Calculated properties

amorphous SiO2 with 4.1 OH per nm², tetrakis(dimethylamido)hafnium adsorbed on a full inhibitor layer of bis(dimethylamino)dimethylsilane (bound by SiMe2(NMe2)2 + H* → SiC4H12N* + C2H7N; 2.1 per nm²), less one molecule per cell,, 1.45 nm² cell | ωB97M-V//r2SCAN+rVV10 (remark: not checked against measurements; one patch of a glass that a learned potential made; the reference layer relaxed to a lower form; the slab has a lower form) | energy of molecular adsorption, with negative values meaning bound -0.88 eV